Calculated properties

Q: What does optB88-vdW//rev-vdW-DF2 give for *CH<sub>3</sub>CCHCCH<sub>2</sub> → *CH<sub>3</sub>CCHCCH + *H on NiAl(100) (Al-terminated) (remark: the same calculation in rev-vdW-DF2 missed its lab check)?
A: The intrinsic activation energy of the surface step, from the adsorbed reactant is 1.06 eV.

Q: What does one-shot HSE06 on r²SCAN+rVV10 orbitals and geometries give for an unsupported (110) slab of rutile TiO<sub>2</sub> (space group P42/mnm) containing 6 cation layers (2×1 in-plane supercell, bare slab, 1 Sr replacing Ti plus 1 O vacancy in a 38 Å² cell, dopants in the topmost cation layer) (remark: the same calculation in r2SCAN+rVV10 missed its lab check)?
A: The strontium segregation energy relative to the mid-slab position, negative values favorable is -1.443 eV per Sr.